[r²SCAN+U] FeGa3O6 (P-1): atomic volume = 10.7 Å³ per atom
[r2SCAN] Hf2ZrPbB5 (P-6m2): E_form = -0.89 eV atom⁻¹
[r²SCAN+rVV10] SnTe5 (P2/m): crystallographic density Dx = 6.51 g/cm3, ΔE vs. competing phases = 42 meV/atom, atomisation energy per atom = 2.72 eV atom⁻¹, density of states at the Fermi level = 0.40 per eV per atom
[r2SCAN] La5YO8(NO3)2 (P-1): area-averaged γ of the equilibrium crystal shape (ECS) = 0.36 J m⁻², surface area fraction of the dominant form on the equilibrium crystal shape = 39 %, particle flatness (Wulff model) = 1.15, crystal elongation from the Wulff construction = 1.7, sphericity (Wulff construction) = 0.81, E_form (5 nm NP) = -2.614 eV atom⁻¹
[r2SCAN] stishovite (SiO2), (100)-oriented surface: surface energy γ = 1.34 J m⁻² [measured: SiO2 (amorphous): mean surface energy 0.26 J/m² (siloxane (Si-O-Si) surface)]
[r2SCAN] CoBe2 (Cmmm), interstitial H: Eb of one added H atom = -0.54 eV, excess volume of the cell with one added H atom over the pristine cell = 3.4 Å3, change in total magnetization of the cell upon insertion of one H atom = 0.20 μB
[HSE06] B3 BeS: atomic volume = 14.3 Å³ per atom
[r2SCAN] Na2Nb2Si3O12 (C2/c): magnetic moment = 0.00 Bohr magnetons per atom
[r2SCAN] LiTiZn2 (Fm-3m): atomic volume = 14.6 Å³ per atom
[r2SCAN] Tl8W3O13 (P2): magnetic moment = 0.00 Bohr magnetons per atom
[r2SCAN] BaMgSe2(101) surface (Pnma), different surface termination: surface energy γ = 0.48 J m⁻²
[r2SCAN] AgS2O7(110) surface (C2/c), on: anion: H adsorption energy at an anion site = -1.23 eV
[r2SCAN] OsSiAsP (Pnma): atomic volume = 16.4 Å³ per atom
[r²SCAN+rVV10] KLi2VTe4 (I-42m): atomic volume = 31.9 Å³ per atom
[HSE06] MgCd2BeS4 (I-4): computed min. direct gap = 3.37 eV, computed fundamental gap including spin–orbit effects = 3.34 eV
[r2SCAN] Ti3Au2C2 (R-3m): G = 78 GPa, modulus of elasticity in tension = 204 GPa
[r²SCAN, against HSE06's band edges] ordered Mg0.75Cd0.25O (Pmmm), Cu dopant on a Mg site: donor level below the CBM = 2.33 eV, defect acceptor level above the valence band edge = 3.07 eV, depth of the deepest Cu level = 1.11 eV
[HSE06] Li3CuO3 (P4_2/mnm): computed electronic band gap = 2.60 eV [measured: Li3CuO3 (phase not stated): band gap 0.88 eV (298 K, n-type)]
[r²SCAN+rVV10] Zn2TeSe (R3m): G = 27 GPa, modulus of elasticity in tension = 70 GPa
[r²SCAN+U] MnHf3Se7 (P-3): E_form = -1.42 eV atom⁻¹
[PBEsol] CaNi4B (P6/mmm): E_form = -0.32 eV atom⁻¹
[r2SCAN] SrCu6In6(001) surface (Immm): surface energy γ = 0.85 J m⁻²
[r²SCAN+rVV10] Ta3Ru8Al3Sn2 (R-3m): E_form = -0.64 eV atom⁻¹
[HSE06] CsSi3BP4 (P21/m): computed min. direct gap = 0.38 eV, computed fundamental gap including spin–orbit effects = 0.35 eV